First-principles data

With transition-state theory on HSE06-D3(BJ)//r2SCAN+rVV10, we obtain for the reaction O-[C5H13O2Si]* + Hf(NMe2)4 → O-Hf(NMe2)3* + [C5H13O2Si]NMe2 (Hf(NMe2)4 = tetrakis(dimethylamido)hafnium) at a full inhibitor layer of trimethoxy(propyl)silane (bound by Si(nPr)(OMe)3 + H* → SiC5H13O2* + CH4O; 2.8 per nm²) on a-SiO2 with a surface OH coverage of 4.1 per nm² (in-plane cell area 1.45 nm², pressure of the gas 10 Pa) (remark: not checked against measurements; one patch of a glass that a learned potential made; the slab has a lower form; with estimated vibrations) a log10 of net reaction events per site per second at 150 °C, disregarding competing reactions of -34.3, a log10 of net reaction events per site per second at 250 °C, disregarding competing reactions of -28.8 and a log10 of net reaction events per site per second at 350 °C, disregarding competing reactions of -25.0.
With transition-state theory on optB88-vdW//r2SCAN+rVV10, we obtain for the reaction Hf(OtBu)4 → Hf(OtBu)3* + OtBu* (Hf(OtBu)4 = tetrakis(tert-butoxo)hafnium) at a full inhibitor layer of acetylacetone (enol) (bound by Hacac → C5H7O2* + ½ H2; 2.7 per nm²), less one molecule per cell, on bare Cu(111) (1.48 nm² cell, gas at 10 Pa) (remark: not checked against measurements; a product has no bond to the surface, and might desorb; an unconfirmed saddle; includes a rearrangement of the surface; the inhibitors move aside, over an unknown barrier; with estimated vibrations) a log10 of net reaction events per site per second at 150 °C, disregarding competing reactions of 3.2, a log10 of net reaction events per site per second at 250 °C, disregarding competing reactions of 1.8 and a log10 of net reaction events per site per second at 350 °C, disregarding competing reactions of 0.7.
With transition-state theory on HSE06-D3(BJ)//r2SCAN+rVV10, we obtain for the reaction [C2H3O2]* + Mo(NtBu)2(NMe2)2 → NMe2* + [C2H3O2]Mo(NtBu)2(NMe2) (Mo(NtBu)2(NMe2)2 = bis(tert-butylimido)bis(dimethylamido)molybdenum) at a full inhibitor layer of acetic acid (bound by AcOH + NH2* → C2H3O2* + NH3; 4.3 per nm²), less one molecule per cell, on amorphous Si3N4 surface with 4.3 NH2 nm⁻² and 4.3 NH nm⁻² (in-plane cell area 1.16 nm², pressure of the gas 10 Pa) (remark: not checked against measurements; an unconfirmed saddle; its edge-sharing tetrahedra may be unusually reactive; one patch of a glass that a learned potential made; the slab has a lower form; with estimated vibrations) a log10 of net reaction events per site per second at 150 °C, disregarding competing reactions of -25.1, a log10 of net reaction events per site per second at 250 °C, disregarding competing reactions of -21.5 and a log10 of net reaction events per site per second at 350 °C, disregarding competing reactions of -19.1.
With transition-state theory on ωB97M-V//r2SCAN+rVV10, we obtain for the reaction Hf(OiPr)4 → Hf(OiPr)3* + OiPr* (Hf(OiPr)4 = tetraisopropoxohafnium) on amorphous Al2O3 with 7.2 OH per nm² (2.22 nm² cell, gas at 10 Pa) (remark: r2SCAN+rVV10 missed its lab check on sticking probabilities; a higher saddle may lie on the way; an unconfirmed saddle; includes a surface proton's move; one patch of a glass that a learned potential made; other bonds change too; the product can fall back, so it assumes a further step that takes 1 s; the saddle may be that of another motion; the slab has a lower form; with estimated vibrations) a log10 of net reaction events per site per second at 150 °C, disregarding competing reactions of 2.6, a log10 of net reaction events per site per second at 250 °C, disregarding competing reactions of 2.1, a log10 of net reaction events per site per second at 350 °C, disregarding competing reactions of 1.8 and a log10 of net reaction events per site per second at 450 °C, disregarding competing reactions of 1.5.